According to DFT (r2SCAN), YRu2P2 (I4/mmm) has a root-mean-square displacement of yttrium along the c axis at 298 K of 0.066 Å, an rms vibrational amplitude of yttrium in a direction perpendicular to c at 298 K of 0.077 Å, a root-mean-square displacement of ruthenium along the c axis at 298 K of 0.071 Å, an rms vibrational amplitude of ruthenium in a direction perpendicular to c at 298 K of 0.050 Å, a root-mean-square displacement of phosphorus along the c axis at 298 K of 0.068 Å and an rms vibrational amplitude of phosphorus in a direction perpendicular to c at 298 K of 0.061 Å.
According to r²SCAN+rVV10, DyAgTe2 (P-421m) has a root-mean-square displacement of silver along the c axis at 298 K of 0.160 Å, an rms vibrational amplitude of silver in a direction perpendicular to c at 298 K of 0.157 Å, a root-mean-square displacement of dysprosium along the c axis at 298 K of 0.106 Å, an rms vibrational amplitude of dysprosium in a direction perpendicular to c at 298 K of 0.107 Å, a root-mean-square displacement of tellurium along the c axis at 298 K of 0.108 Å and an rms vibrational amplitude of tellurium in a direction perpendicular to c at 298 K of 0.109 Å.
According to DFT (r2SCAN), GaNaGe2O6 pyroxene has a root mean square displacement (RMSD) of Na along the crystallographic a axis at 298 K of 0.132 Å, a square root of the b-axis mean-square displacement of Na at 298 K of 0.099 Å, a root-mean-square displacement of sodium along the c axis at 298 K of 0.118 Å, a root mean square displacement (RMSD) of Ga along the crystallographic a axis at 298 K of 0.069 Å, a square root of the b-axis mean-square displacement of Ga at 298 K of 0.072 Å and a root-mean-square displacement of gallium along the c axis at 298 K of 0.069 Å.
At the DFT (r2SCAN) level, K2Cd2O3 (P21/c) shows a root mean square displacement (RMSD) of O along the crystallographic a axis at 298 K of 0.142 Å, a square root of the b-axis mean-square displacement of O at 298 K of 0.135 Å and a root-mean-square displacement of oxygen along the c axis at 298 K of 0.128 Å.
At the r²SCAN+rVV10 level, Mg2Ga2Se2S3 (P-3m1) shows a root-mean-square displacement of magnesium along the c axis at 298 K of 0.110 Å, an rms vibrational amplitude of magnesium in a direction perpendicular to c at 298 K of 0.106 Å, a root-mean-square displacement of gallium along the c axis at 298 K of 0.099 Å, an rms vibrational amplitude of gallium in a direction perpendicular to c at 298 K of 0.096 Å, a root-mean-square displacement of selenium along the c axis at 298 K of 0.099 Å and an rms vibrational amplitude of selenium in a direction perpendicular to c at 298 K of 0.090 Å.
At the DFT (r2SCAN) level, SnCd2SiP4 (I-4, tetragonal) shows a root-mean-square displacement of phosphorus along the c axis at 298 K of 0.095 Å and an rms vibrational amplitude of phosphorus in a direction perpendicular to c at 298 K of 0.091 Å.
According to DFT (r2SCAN), La4O4Se3 (Amm2, orthorhombic) has a root mean square displacement (RMSD) of La along the crystallographic a axis at 298 K of 0.079 Å, a square root of the b-axis mean-square displacement of La at 298 K of 0.071 Å, a root-mean-square displacement of lanthanum along the c axis at 298 K of 0.080 Å, a root mean square displacement (RMSD) of O along the crystallographic a axis at 298 K of 0.085 Å, a square root of the b-axis mean-square displacement of O at 298 K of 0.080 Å and a root-mean-square displacement of oxygen along the c axis at 298 K of 0.097 Å.
At the r²SCAN+rVV10 level, MnBaSe2 (P2_1/c, monoclinic) shows a root mean square displacement (RMSD) of Ba along the crystallographic a axis at 298 K of 0.118 Å, a square root of the b-axis mean-square displacement of Ba at 298 K of 0.116 Å, a root-mean-square displacement of barium along the c axis at 298 K of 0.118 Å, a root mean square displacement (RMSD) of Mn along the crystallographic a axis at 298 K of 0.123 Å, a square root of the b-axis mean-square displacement of Mn at 298 K of 0.129 Å and a root-mean-square displacement of manganese along the c axis at 298 K of 0.141 Å.